First-principles data

Q: What does HSE06 give for Y$_{6}$MoO$_{12}$ (space group R$\bar{3}$, #148) (+3% uniaxial deformation along [11$\bar{2}$0])?
A: The theoretical electronic band gap is 3.65 eV.

Q: What does HSE06 give for CsMg$_{4}$P$_{3}$ (space group P4/mmm, #123)?
A: The theoretical electronic band gap is 2.05 eV.

Q: What does HSE06 give for CrHfAs$_{2}$ (space group P$\bar{3}$m1, #164) (+2% equibiaxial strain in (0001))?
A: The theoretical electronic band gap is 0.00 eV.

When ScB2 (P6/mmm) is measured, the band gap is 0 eV (a metal, no gap).
Q: What does HISS give for AlB2-type scandium diboride (space group P6/mmm, #191)?
A: The theoretical electronic band gap is 0.00 eV.

Q: What does rVV10 give for Hf$_{2}$TiSe$_{3}$S$_{3}$ (space group P1, #1)?
A: The theoretical electronic band gap is 0.26 eV.

Q: What does HSE06 give for BaSrAg2Sb2 (space group P-3m1)?
A: The theoretical electronic band gap is 0.49 eV.

Task: estimate the HSE06 result for Cd4S3Se (space group I4/mmm).
Answer: theoretical electronic band gap 0.84 eV

Q: What does AM05 give for KNaSn2Bi2 (space group P4mm)?
A: The theoretical electronic band gap is 0.00 eV.